Simulation summary

According to ωB97M-V//r2SCAN+rVV10, the reaction Al* + 3 F* + 2 CH3SH(g) → Al vacancy + AlF(SCH3)2(g) + 2 HF(g) at a top Al atom (originally bonded to 3 F and 3 O) on surface-fluorinated α-Al2O3(0001), 10.2 F nm⁻² (rebuilt surface structure, A_cell = 1.37 nm²) (remark: r2SCAN+rVV10 missed its lab check on which materials etch; the surface has many rebuilt forms, and lower ones may exist) has an overall ΔE per removed atom of 6.17 eV.
According to LAK on r2SCAN geometries, an O atom (bonded to 1 In, 1 Ga and 2 Zn at 1.98 to 2.28 Å) in amorphous oxide with a metal composition of In:Ga:Zn = 2:1:3 (undefected host, quenched structure no. 6) (remark: such values missed their lab check; a learned potential made the glass) has an oxygen-17 quadrupolar coupling C_Q of 2.03 MHz.
According to LAK on r2SCAN geometries, an In atom (bonded to 6 O at 2.07 to 2.36 Å) in amorphous In-Ga oxide (In:Ga = 2:1) (defect-free, quenched sample 7) (remark: such values missed their lab check, which had only other elements; a learned potential made the glass) has an indium-115 quadrupolar coupling C_Q of 301 MHz.
According to PBEsol on HSE06 geometries, the Ge–Be complex (Ge_Al–Be_Al) in wurtzite AlN (charge -1, spin 1/2, about Cs symmetry, nucleus: Al with 4 N at 1.89 to 1.91 Å, 2.94 Å from the atom with the most spin, mean of 2 alike, the lower in isotropic coupling's size of 2 such) (remark: this charge is never the stable one) has a quadrupole coupling constant CQ(²⁷Al) of -2.39 MHz and a N↑ − N↓ in the atom's Voronoi cell of 0.002 electrons.
According to r²SCAN, In migration by the interstitial mechanism in TaSi2 (space group P6222) (remark: not checked against measurements) has an Em along [001] of 2.09 eV, an activation energy for migration in three dimensions of 2.38 eV and a formation energy of the highest transition state for In migration, referenced to bulk In of 7.85 eV.
According to PBEsol ΔSCF on r2SCAN+rVV10 geometries, an In atom (bonded to 3 Cl, and to O of the surface) of intact adsorbed InCl3 on Si(100)-(2×1), with one OH and one H on each dimer, and every OH on the same side of the row (coverage 0.85 per nm²) (remark: not checked against measurements; the surface is metastable, as it has a lower form; less sure, as electrons probably drifted into a level that the hole pulls down) has an In 3d5/2 BE shift from In with 3 bonded Cl neighbors in InCl3 vapor of -2.89 eV.
At the r2SCAN ΔSCF on r2SCAN+rVV10 geometries level, a Si atom (in Cl5Si2; bonded to 2 Cl and Si, and to O of the surface) of the adsorbed product of the step O-H* + Si2Cl6 → O-Si(SiCl3)Cl2* + HCl (SiCl3 = trichlorosilyl) on hydroxylated h-La2O3(0001) with 10.0 OH nm⁻² (adsorbate coverage of 0.83 per nm²) (remark: its lab check passed, but had no case like this; one of several forms of this termination; the surface is metastable, as it has a lower form; the product may have lower forms; a little less sure, as it converged slowly) shows a Si 2p3/2 binding energy (referenced to the vacuum level of the adsorbate-free surface, calibrated to one measured line) of 105.44 eV.
At the r2SCAN on r2SCAN+rVV10 geometries level, a surface O atom (bonded to H and Si, and to Zr of the adsorbate; level with the adsorbate-free surface's top heavy atom) beside intact adsorbed Zr(OiPr)4 on α-cristobalite SiO2(101) with 4.9 single silanols per nm² (coverage 0.61 per nm²) (remark: at best metastable, as a reacted form is lower) shows a net Bader charge of the oxygen atom in the ground state of -1.49 e and a QTAIM charge of O in the presence of the core hole, including the hole's charge of -0.91 e.
According to optB88-vdW//rev-vdW-DF2, the reaction 3 MoO2Cl2(g) + 4 N2H4(g) → Mo(s) + 2 MoOCl3(g) + 4 H2(g) + 4 N2(g) + 4 H2O(g) (remark: this method missed its lab check, putting depositions too far uphill) has a ZPE-uncorrected reaction energy (electronic energies only) of -0.33 eV, a Gibbs free energy of reaction at 200 °C and 1 bar partial pressure of each gas of -6.21 eV, a Gibbs free energy of reaction at 300 °C and 1 bar partial pressure of each gas of -7.19 eV and a Gibbs free energy of reaction at 400 °C and 1 bar partial pressure of each gas of -8.18 eV.
At the ωB97M-V/SMD//B3LYP-D4 level, the oxidative attack of HO2⁻ on the Si–Si bond of the Si(SiH3)(OH)2–SiH3 cluster model of Si in water (1 further explicit water, etchant at 1 mol/L, multistep oxidation) (remark: this method missed its lab check; rough, as its top isn't a saddle; with so few waters the barrier may be far off) shows a contribution of the gas-phase electronic energy to Δ‡G at T = 25 °C of -0.8 kJ mol⁻¹, a continuum solvation term of the activation Gibbs energy ΔG‡ at 25 °C of 21.3 kJ mol⁻¹, a ZPE part of the Gibbs barrier (25 °C) of -2.1 kJ mol⁻¹, a thermal enthalpy part of the Gibbs energy barrier at 25 °C of -2.2 kJ mol⁻¹ and an entropy correction (-TΔS) to the Gibbs activation energy at 25 °C of 6.4 kJ mol⁻¹.
At the LAK with a full core hole on r2SCAN geometries level, an O atom (of a hydroxyl; neighbours Ga at 1.88 Å (which has 4 O), Zn at 2.15 Å (5 O), In at 2.32 Å (6 O); H at 1.023 Å; 1.02 Å from the defect) at interstitial H (charge +1; as a hydroxyl; nearest metals In at 2.5 Å, Ga at 2.6 Å, Zn at 2.6 Å, In at 2.6 Å and In at 2.7 Å) in amorphous oxide with a metal composition of In:Ga:Zn = 3:1:1 (broadening width 1 eV, energies corrected to reproduce the experimental peak in ZnO) (remark: not checked against measurements; a learned potential made the glass) shows an O K-edge absorption intensity at the top of peak 1 of 2 (as a cross section) of 1.00 Mb and an absolute height of the 2nd of 2 peaks in the oxygen K-edge absorption spectrum of 1.24 Mb.
At the binary-encounter-Bethe (BEB) theory on G0W0 levels//ωB97X-D3(BJ) level, gaseous RhO(OH)2 (name: dihydroxooxorhodium) (remark: not checked against measurements) shows an electron-impact TICS at 12 eV of 0.270 Å², an electron-impact TICS at 15 eV of 1.26 Å², an electron-impact TICS at 20 eV of 3.45 Å², an electron-impact TICS at 30 eV of 6.68 Å², an electron-impact TICS at 50 eV of 9.74 Å² and an electron-impact TICS at 70 eV of 10.8 Å².
At the r²SCAN level, an In atom (bonded to 6 O; 2.54 Å from the defect) at interstitial H (charge +1; as a hydroxyl; nearest metals Zn at 2.2 Å, In at 2.5 Å, Zn at 2.5 Å, In at 2.5 Å and In at 2.6 Å) in amorphous oxide with a metal composition of In:Ga:Zn = 5:1:6 (remark: such values missed their lab check, which had only other elements; a learned potential made the glass) shows an indium-115 quadrupolar coupling C_Q of 153 MHz and an EFG asymmetry parameter η of 0.52.
At the HSE06 level, the Y–Ti complex (Y_Hf–Ti_Hf) in baddeleyite-type HfO2 (charge 0, spin 1/2, about C1 symmetry, nucleus: Y with 7 O at 2.15 to 2.46 Å, part of the defect, 4.54 Å from the atom with the most spin) (remark: a lower, rearranged state exists) shows a N↑ − N↓ in the atom's Voronoi cell of 0.005 electrons, a Ns↑ − Ns↓ in the atom's PAW sphere of 0.001 electrons, an atomic p spin population ρp (PAW sphere) of 0.006 electrons, a d-orbital spin population in the atom's PAW sphere of 0.003 electrons and a f-orbital spin population in the atom's PAW sphere of 0.001 electrons.
According to PBEsol on rescaled r2SCAN geometries, a free-standing 1.13 nm thick (100) film of HfN (space group Fm-3m, no. 225) (thickness of 5 atomic planes) (remark: this method missed its lab check on elements' work functions) has a Φ of 2.36 eV.
According to r2SCAN+rVV10, a supported Ta_6 cluster on a single layer of MoSe2 (lowest-energy structure found, unreacted with the surface) (remark: this method missed its lab check; a larger cell may hold a lower, longer shape; rests on an intact structure that is metastable against reacting with the surface) has an energy to remove one atom from the cluster as an isolated adatom of 4.63 eV.
According to RPBE ΔSCF on r2SCAN+rVV10 geometries, a surface Ir atom (bonded to 9 Ir, and to Cl and Mo of the adsorbate; 0.1 Å above the adsorbate-free surface's top heavy atom) beside the adsorbed product of the step MoCl5 → MoCl4* + Cl* on bare Ir(111) slab (adsorbate coverage of 0.98 per nm²) (remark: its lab check passed, but had no case like this; the product may have lower forms) has an Ir 4f7/2 core-level binding energy relative to EF (calibrated against one experimental peak) of 60.50 eV and an Ir 4f7/2 chemical shift referenced to the substrate's own Ir 4f7/2 line of -0.31 eV.
At the B3LYP-D4/C-PCM level, the first transition state in the aqueous cleavage of the Ge-O bond of Ge(OH)3-OH by F⁻ (3 further explicit waters, etchant at 1 mol/L, associative path; at this point: Ge-F forms) shows an entering group–reaction centre–leaving group angle of 82 deg.
According to PBEsol, one adsorbed hafnium atom at a step with a triangular microfacet (B type) on the (111) surface of aluminum (remark: the same calculation in r2SCAN+rVV10 missed its lab check on barriers; the adatom is metastable, as it's lower once it enters or rearranges the surface) has a terrace hopping barrier, upper terrace of 0.210 eV, an Ed for hopping along the lower side of the step edge of 0.164 eV, a step-descent barrier by hopping, from the upper step edge of 1.006 eV, an ES barrier for descent by hopping, E_saddle(step) − E_saddle(terrace) of 1.010 eV, an Eex for descent of the step (from the upper edge) of 0.025 eV and a saddle-point energy for step descent by exchange relative to the terrace-diffusion saddle point of 0.029 eV.
According to optB88-vdW//rev-vdW-DF2, Al(CH3)2Cl* → Al(CH3)2* + Cl* on I-precovered Al/Sc-terminated Al3Sc(111) (5.2 I/nm²) (cell cross-section 1.16 nm^2) (remark: the same calculation in rev-vdW-DF2 missed its lab check on clean surfaces' barriers; the layer rearranges into a higher form than its reference, and a lower one may exist; the saddle has no imaginary mode on a rigid slab) has a forward activation barrier from the adsorbed reactant of 0.40 eV.
At the binary-encounter-Bethe (BEB) theory on G0W0 levels//ωB97X-D3(BJ) level, gaseous RuOBr3 (name: tribromooxoruthenium) (remark: not checked against measurements) shows a maximum total EI cross section of 18.9 Å² and an electron energy at which the ionization cross section peaks of 68 eV.
At the DD-r2SCAN level, a N vacancy defect in h-BN (total magnetic moment 1 μB for q = 0 and 0 μB for q = -1) shows a ΔQ (0/-1) of 2.01 amu^½ Å and a maximum displacement of any atom between the q = 0 and q = -1 geometries of 0.26 Å.
According to ωB97M-V/SMD//B3LYP-D4, Si-H scission by F⁻ (aq., SiH(SiH3)2-H cluster for Si) (without additional explicit water molecules, etchant 1 mol L⁻¹, associative route) (remark: this method missed its lab check; no saddle was found, so a constrained structure stands in for it; in ωB97M-V/SMD it lies below a neighboring minimum, so is no barrier from that side; with so few waters the separated reactants lie too high, so the etchant seems too reactive) has a ΔG‡(TS2) with respect to the separated reactants for Si–H bond scission at 25 °C of 61.1 kJ mol⁻¹.
According to PBEsol at r2SCAN's lattice, the N–N complex (N_O–N_O) in tetragonal rutile SnO2 (charge +2, C1 symmetry, local vibrational mode: the only one, mainly a stretch of N-N) (remark: its lab check passed, but had no case like this) has a harmonic vibrational frequency of 1343 1/cm.